Calculated properties

Rh, (001) film, about 9 Å thick, with Ni for the outermost Rh / LDA / vacuum work function: 5.11 eV
tetragonal Hf₅MoRu₄(110) (P4/mmm), 4.5 Å film / GGA-PBEsol / vacuum work function: 4.07 eV
IrCu, (110)-oriented film, about 8 Å thick ({110} on the underlying tetragonal axes), with Ag for the outermost Cu / GGA-PBEsol / vacuum work function: 5.18 eV
HfB2, (10-11) film, about 15 Å thick, with Ti for the outermost Hf / N12 / vacuum work function: 4.39 eV
trigonal Sr₂YS₃(101̄0) (P3̄m1), 10.5 Å film / GGA-PBEsol / vacuum work function: 3.13 eV
WPt₂Ni, (100)-oriented film, about 10 Å thick ({110} on the underlying tetragonal axes) / GGA-PBEsol / vacuum work function: 5.40 eV
hexagonal Ti₄InSiC₂(112̄0) (P6̄m2), 6.1 Å film / HSE / vacuum work function: 3.21 eV
hexagonal TiPt₂Ga(101̄0) (P6₃/mmc), 7.3 Å film / TASK / vacuum work function: 3.97 eV
trigonal AgCuAl₄(112̄0) (P3m1), 8.5 Å film / r2SCAN+rVV10 / vacuum work function: 4.09 eV
LaSc2Rh9 (C2/m), (100) surface, 8.4 Å film / WC / vacuum work function: 4.21 eV
trigonal HfZr₃Sb₂P₂(112̄0) (P3m1), 9.5 Å film / SG4 / vacuum work function: 3.89 eV
rhombohedral BaPdNiGa(112̄0) (R3m), 6.4 Å film / LDA / vacuum work function: 2.85 eV
monoclinic ScHf₅C₆(010) (C2/m), 4.9 Å film / EV93 / vacuum work function: 3.28 eV
Ca2PdAu, (110) film, about 10 Å thick / optB88-vdW / vacuum work function: 2.92 eV
cubic Sc₂RuNi(110) (Fm3̄m), 8.9 Å film / GGA-PBEsol / vacuum work function: 3.98 eV
monoclinic Ta₂W₄Mo(010) (Cm), 4.5 Å film / HSE / vacuum work function: 4.68 eV
ScTi4Rh5 (P4/mmm), (101) surface, 11.7 Å film / r2SCAN+SOC / vacuum work function: 3.73 eV
Fe3Ge (Fm-3m), (110) surface, 4.0 Å film / GGA-PBEsol / vacuum work function: 4.62 eV
WCrO4 (Cmmm), (010) surface, 13.4 Å film / r²SCAN (remark: not the ground state) / vacuum work function: 4.73 eV
Mg₂Eu, (101̄0)-oriented film, about 11 Å thick, with Ca for the outermost Eu / GGA-PBEsol / vacuum work function: 3.06 eV
LaNbPO (P4/nmm), (100) surface, 6.0 Å film / r²SCAN / vacuum work function: 3.25 eV
tetragonal MoIr₂Co(100) (I4/mmm), 5.7 Å film / r²SCAN / vacuum work function: 4.96 eV
rhombohedral Ag₂Cu₂In(101̄1) (R3̄m), 5.0 Å film / GGA-PBEsol (remark: doubtful) / vacuum work function: 4.26 eV
YNi4Ga2Al (R-3m), (10-10) surface, 5.8 Å film / r²SCAN / vacuum work function: 4.08 eV
CrNbCN (R3m), (11-20) surface, 6.1 Å film / GGA-PBEsol / vacuum work function: 4.10 eV
La₂Pt₆Zn, (0001)-oriented film, about 12 Å thick (on the ordered crystal's own axes) / vdW-DF-cx (remark: doubtful) / vacuum work function: 4.96 eV
monoclinic CoCu₂Al₈(001) (C2/m), 9.9 Å film / HSE / vacuum work function: 3.98 eV
trigonal PtCu₂Al₂(112̄0) (P3m1), 6.1 Å film / HISS+SOC / vacuum work function: 4.67 eV
BaRuP (P4/nmm), (100) surface, 8.1 Å film / vdW-DF2 / vacuum work function: 3.42 eV
trigonal Ru₃Ir₂Ni(112̄0) (P3m1), 6.7 Å film / r²SCAN / vacuum work function: 4.62 eV
hexagonal Ti₅Co(101̄0) (P6₃/mmc), 9.4 Å film / BEEF-vdW / vacuum work function: 3.94 eV
PtPdSi (Amm2), (010) surface, 14.9 Å film / r²SCAN (remark: doubtful: the cells may differ in a second way, such as a distortion that only some of them made, so their differences needn't come from the stated change) / vacuum work function: 4.70 eV